Computed values

the interface between AuSc and a-HfSiO4 was studied in r2SCAN with HSE06 band edges (remark: a learned potential made the glass; doubtful), where its barrier height ΦBp equals 5.016 eV.
the ErSi/Si (111) contact, with interfacial Ti was studied in r2SCAN meta-GGA, where its interface energy E_int equals 0.55 J/m².